First-principles data

* Hf (P63/mmc), Fe on Hf's site: RPBE on r2SCAN geometries (remark: not checked against measurements) Fe defect formation energy (reference: elemental bulk Fe) 0.94 eV
* heavily tin-doped GaN (P63mc, 6.25% of the nitrogen replaced, 2.7×10²¹ dopant atoms/cm³), regularly spaced neutral dopants, constrained to the pristine r2SCAN cell, no SO coupling: TASK on r2SCAN geometries (remark: not checked against measurements) calculated Δ(EC − EV) on doping for the host-like band edges -0.023 eV
* anatase-type TiO₂ with Ti-site co-doping by 1 Pb and 2 Ta per 16 formula units, energetically preferred among sampled configurations, mechanically free, P1 structure, axes a ≤ b of the anatase parent cell: r2SCAN+rVV10 (remark: not checked against measurements; includes local shifts around the defects) mean polar displacement Δ_Ti along a 0.018 Å, mean Ti polar displacement along the b axis 0.004 Å, average Ti polar off-centering along c 0.002 Å
* Si vacancy near the interface of a pseudomorphic Ge layer grown on Si(001), Si side of interface 1, 7.5 Å in, site bound to 4 Si: HSE06 (remark: one site in one model; one charge is only metastable; this method missed its lab check; includes rebonding) vertical (Franck–Condon) transition level from charge state -1 to -2, above EV of Ge 0.27 eV, reorganization energy in the final charge state, q = -1 → -2 0.37 eV, vertical (Franck–Condon) transition level from charge state -2 to -1, above EV of Ge -0.28 eV, reorganization energy in the final charge state, q = -2 → -1 0.18 eV, mass-weighted distortion ΔQ (-1/-2) 6.1 amu^½ Å
* TiO₂ in the rutile structure with Y on 2 of the Ti sites and 1 O site left vacant in 8 formula units, fully strained (110) epilayer on MoO₂, lowest-energy configuration sampled, SG P1, axes as in ideal rutile, a ≤ b: r2SCAN+rVV10 (remark: this method missed its lab check; the rutile cell is partly reconstructed; functionals give different space groups; for one orientation of the dopants; the film keeps a shear from its dopants' order; r2SCAN+rVV10 missed a lab check of how strain shifts anatase's soft mode; undoped rutile TiO2 comes out much too soft) soft-mode frequency ωs in the c direction 368 cm⁻¹, soft-mode dielectric strength normalised to the sum over all polar phonons (E ∥ a) 0.10
* amorphous indium gallium zinc oxide with an atomic ratio of In:Ga:Zn = 1:1:4, Zn atom (bonded to 5 O; 3.84 Å from the defect) at interstitial H (charge -1; as H on metal; nearest metals Zn at 1.7 Å, In at 2.0 Å, Zn at 2.8 Å, In at 3.3 Å and Zn at 3.4 Å): r2SCAN (remark: not checked against measurements; a learned potential made the glass; usually not the lowest form at this charge; without the cell's charged background, about 0.2 eV higher per unit of positive charge; with the core hole its sign may differ) initial-state contribution to the Zn 1s binding energy shift from the average over Zn atoms in the defect-free film -0.08 eV, initial-state Zn 1s core-level binding energy shift relative to the same atom in the defect-free structure -0.02 eV
* reaction Co(iPr-amd)2* → Co(iPr-amd)* + iPr-amd* on Co/Si-terminated CoSi(100) precovered with 20.5 Co per nm², 1.56 nm² cell, iPr-amd: N,N'-diisopropylacetamidinate: rev-vdW-DF2 (remark: this method missed its lab check on clean surfaces' barriers; only an estimate, as no saddle converged) forward activation barrier from the adsorbed reactant 0.97 eV, transition-state energy relative to the gas-phase reactant -4.00 eV
* α-cristobalite SiO2(101) with 4.9 single silanols per nm², surface O atom (bonded to Si, and to Hf of the adsorbate; 0.3 Å below the adsorbate-free surface's top heavy atom) beside the adsorbed product of the step O-HfCl3* + AcOH → O-HfCl2(OAc)* + HCl (earlier: HfCl4 binds at O-H and loses Cl as HCl), coverage 0.61 per nm²: r2SCAN on r2SCAN+rVV10 geometries (remark: the product may have lower forms) net Bader charge of the oxygen atom in the ground state -1.44 e, q_Bader(O) with the core hole (hole charge included) -0.82 e
* polar orthorhombic ZrO₂ (space group Pca2_1) with 6.25% of the cations replaced by Al and 6.25% by Ta, (001) film, biaxial strain ε = 0%, one Zr₂₈Al₂Ta₂O₆₄ quasirandom cell, lowest-lying unconstrained +P to −P path found, 32 f.u.: PBEsol (remark: not checked against measurements) ΔEsw (switching barrier) 22.5 meV per formula unit
* ordered Hf₀.₅Zr₀.₅O₂ (Pc), hafnium-site magnesium next to hydrogen at an interstitial site, spin-polarized, total moment 1 μB at charge state 0 and 0 μB at charge state -1, not the lowest-energy structure but a metastable one at charge state 0: HSE06 (remark: one charge is never the lowest (negative U); from an extrapolated curve; such values missed their lab check) Franck–Condon energy EFC in final charge state 0, from the ground-state geometry of initial charge state -1 1.31 eV, Huang–Rhys factor S for relaxation in charge state 0 from the geometry of charge state -1 40
* elementary step SiH₄* → SiH₃* + H* on the Si termination of TaSi₂(101̄2) at 7.9 nm⁻² Br precoverage, A = 1.53 nm²: harmonic transition-state theory on rev-vdW-DF2 (remark: this method missed its lab check on clean surfaces' barriers; the surface itself rearranges; it may split as it lands; the layer has a lower arrangement that the search missed; the layer rearranges into a higher form than its reference, and a lower one may exist; may include a further rebuilding of the surface; getting through the layer probably has a higher barrier) log₁₀ of the forward rate constant kf (s⁻¹) at 200 °C -1.8, log₁₀ of the forward rate constant kf (s⁻¹) at 300 °C 0.2, log₁₀ of the forward rate constant kf (s⁻¹) at 400 °C 1.6
* atomic F adsorbed on Al-terminated D023-ZrAl3(110): rev-vdW-DF2 adsorption zero-point energy difference, adsorbed minus free state 0.05 eV, Bader charge on the adsorbate (net) -0.98 e, adsorption-induced work function shift Δφ for a surface area of 1.47 nm² per adsorbate 0.00 eV, wavenumber of the stiffest harmonic adsorbate mode 334 cm⁻¹
* B3 aluminum arsenide, aluminum vacancy next to hydrogen at an interstitial site, charge -2, atom: As with 3 Al at 2.40 to 2.41 Å, 2.3 Å from the defect: r2SCAN ΔSCF (remark: such values missed their lab check; one k-point can split like atoms by about 0.3 eV) As 3d core-level binding energy shift from the defect-free crystal -1.46 eV, initial-state contribution to the As 3d core-level shift relative to the perfect crystal -1.42 eV, screening contribution to the As 3d binding-energy shift with respect to the pristine crystal -0.04 eV
* 4H-silicon carbide, silicon-site magnesium next to silicon-site titanium, 4H polytype, charge -1, spin 1/2, on the quasi-cubic site of Si and the quasi-cubic site of Si, about C1 symmetry, nucleus: Ti with 4 C at 1.92 to 2.03 Å, part of the defect, 4.97 Å from the atom with the most spin: HSE06 (remark: not checked against measurements) ⁴⁷Ti quadrupolar coupling constant -18.8 MHz, asymmetry parameter η 0.76
* H/Si(110) (H-capped everywhere but the reacting site), gain peak (mostly the Si-H stretch of SiH bonded to Ge and two Si) in the infrared difference spectrum (after less before, reacting groups only, field normal to the surface, 20 cm-1 line width) of the step SiH2Cl* → SiH* + HCl(g) (at two bonded surface atoms (Ge-SiH2Cl and Ge-H)), simulation cell of 1.3 nm²: r2SCAN+rVV10 (remark: not checked against measurements; the product may have lower forms) increase in infrared intensity per cell (equivalent single line of the same height) 3.9 km/mol
* RhSi (Pnma), interstitial Re: RPBE on r2SCAN geometries (remark: not checked against measurements; it pushes an atom of Rh off its site) Re defect formation energy (reference: elemental bulk Re) 3.77 eV
* beta-Ga2O3 (C2/m), Cl on O's site next to N on O's site, charge +1, spin 1/2, on the O site with 3 Ga at a mean 1.91 Å and the O site with 3 Ga at a mean 1.87 Å, about C1 symmetry, nucleus: Cl with 3 Ga at 2.28 to 2.41 Å, part of the defect, 3.15 Å from the atom with the most spin: HSE06 (remark: the isotropic part lacks core polarization; in a test radical the isotropic part was over 25% off the all-electron value) isotropic part of the ³⁵Cl hyperfine interaction -0.03 MHz, b(³⁵Cl) (with A∥ = a + 2b) 1.35 MHz
* clean h-La₂O₃(0001) surface, ordered monolayer of the carboxylic acid C5H10O2 (R-COOH → RCOO* + H*, R = butyl, H* on a surface anion): rev-vdW-DF2 (remark: not checked against measurements; a small difference, which magnifies errors; at one density or more, includes a rearrangement of the surface) differential reaction energy per molecule from 2.99 to 3.74 molecules/nm² (negative = favorable) -2.5 eV, differential reaction energy per molecule from 3.74 to 4.99 molecules/nm² (negative = favorable) -1.7 eV
* bimolecular gas-phase O-transfer step from Mo(CH₂CHCHCH₂)₂ + N₂O to MoO(CH₂CHCHCH₂)₂ + N₂: ωB97X-D3(BJ) length of the new molybdenum–oxygen bond in the first reaction product 1.65 Å, first-product Mayer bond order for the newly created Mo–O bond 2.05, Mo Hirshfeld charge (first product) 0.65 e
* amorphous In-Ga oxide (In:Ga = 3:1), In atom (bonded to 6 O at 2.13 to 2.33 Å), defect-free, quenched sample 7: LAK on r2SCAN geometries (remark: such values missed their lab check, which had only other elements; a learned potential made the glass; the sign means little, as η is near 1) ¹¹⁵In nuclear quadrupole coupling constant (C_Q) 204 MHz
* hydroxylated α-Al2O3(0001), with 15.3 bridging OH per nm², C atom (in C4H10AlO; bonded to 3 H and Al) of the adsorbed product of the step O-H* + AlMe2(OiPr) → O-AlMe(OiPr)* + CH4, coverage 0.73 per nm²: r2SCAN+rVV10 (remark: the product may have lower forms) bond distance R(C–H) 1.10 Å
* gaseous Sb(SiMe3)Cl2, name: dichloro(trimethylsilyl)antimony: ωB97X-D3(BJ) zero-point energy correction 3.125 eV
* bilayer of GaSe-type GaInS2 (S-Ga-In-S from the bottom) on HfSe2 in AbC AbbA stacking, atomic planes listed from the bottom, A/B/C for anions, layers strained to share one in-plane unit cell: rev-vdW-DF2 with spin-orbit coupling (remark: not checked against measurements) calculated E_gap 0.30 eV
* amorphous In-Ga-Zn oxide (In:Ga:Zn = 5:1:3), Zn atom (bonded to 4 O; 3.84 Å from the defect) at an O vacancy holding two H (charge +2; as one H on metal and a hydroxyl; the missing O was bonded to 2 In, 1 Ga and 1 Zn; nearest metals In at 2.2 Å, Zn at 2.2 Å, In at 2.3 Å, Ga at 2.3 Å and In at 3.4 Å): HSE06 on r2SCAN geometries (remark: such values missed their lab check; a learned potential made the glass) ⁶⁷Zn C_Q -22.2 MHz
* breaking of the Si-N bond by OH⁻(aq) in SiN_x modeled as the cluster SiF₃-NHSi(NH₂)₃, associative attack at 1 molar etchant, with 3 more water molecules included explicitly: ωB97M-V/C-PCM//B3LYP-D4 (remark: this method missed its lab check) relative Gibbs energy of TS4 (Si-N bond breaking, 25 °C, separated reactants set to zero) -29.6 kJ mol⁻¹, relative Gibbs energy of the post-reaction complex (25 °C, separated reactants as zero) -92.7 kJ mol⁻¹
* zirconium nitride (ZrN) (Fm3̄m), interstitial vanadium diffusion: r2SCAN Bader charge on V at the saddle point 0.65 e, V magnetic moment at the saddle point 0 μ_B, V_rel (saddle point) 19.3 Å^3, shortest V–N separation in the transition-state geometry 1.90 Å, shortest V–Zr separation in the transition-state geometry 2.06 Å
* diamond-cubic Ge (Fd-3m), In on Ge's site next to a vacancy of Ge, at the measured lattice, charge -2, spin 1/2, about C2h symmetry, nucleus: In with 6 Ge at 2.83 to 2.86 Å, part of the defect, 2.85 Å from the atom with the most spin: HSE06 (remark: probably depends on the cell's size; sensitive to the k-mesh; the isotropic part lacks core polarization) isotropic part of the ¹¹⁵In hyperfine interaction -270 MHz, ¹¹⁵In dipolar hyperfine coupling T (A∥ = A_iso + 2T) 2.46 MHz
* elementary step Mo(NH₂)(PF₃)₃* → Mo(NH₂)(PF₃)₂* + PF₃* on the Mo/N termination of β-Mo₂N(001): r2SCAN+rVV10//rev-vdW-DF2 (remark: the same calculation in rev-vdW-DF2 missed its lab check; further bonds break past the saddle) forward activation barrier from the adsorbed reactant 0.94 eV
* short-circuited TiN(111)/Al₀.₆₇Sc₀.₃₃N(0001)/TiN(111) capacitor with a wurtzite film and Ti-terminated electrodes, 8 cation planes thick, ordered alloy with zigzag chains of the rarer cation, rock-salt TiN strained to fit the film, abrupt single-domain model, with Al in place of all the outermost cations at its top interface, polarized away from the top interface: PBEsol on r2SCAN+rVV10 geometries (remark: not checked against measurements; the electrode is strained by up to 5.6%) change in conduction band offset at the top electrode relative to the stoichiometric interface -0.06 eV
* substitutional Ga on the As site near the interface of HfO₂ on GaAs(110), d = 3.1 Å from interface 1 on the GaAs side, upper GaAs (110) face contacting HfO₂, 4×Ga coordination: TASK (remark: one site in one model; the same calculation in HSE06 missed its lab check) effective Hubbard correlation energy U of the defect at charge 0 0.61 eV, effective Hubbard correlation energy U of the defect at charge -1 -0.06 eV
* amorphous indium zinc oxide with an atomic In:Zn ratio of 2:1, O atom (bonded to 2 In and 2 Zn; 2.60 Å from the defect) at interstitial H (charge -1; as a hydroxyl; nearest metals Zn at 2.4 Å, Zn at 2.7 Å, Zn at 2.7 Å, In at 2.8 Å and In at 2.9 Å): r2SCAN (remark: such values missed their lab check; a learned potential made the glass; it may ionize in a larger cell; metals trap two of the electrons, and in HSE06 such forms are almost never as stable as charge +1; includes a lasting rearrangement of the glass) ¹⁷O quadrupolar coupling constant C_Q -2.57 MHz, electric field gradient asymmetry parameter 0.68
* bare Rh(111) substrate, ordered monolayer of the carboxylic acid C9H18O2 (R-COOH → RCOO* + ½ H2, R = octyl), surface density 4.02 molecules per nm², 1 in each cell: rev-vdW-DF2 (remark: this kind of calculation missed its lab check; such tilts were far too large) tilt angle of the tails relative to the surface normal 46 °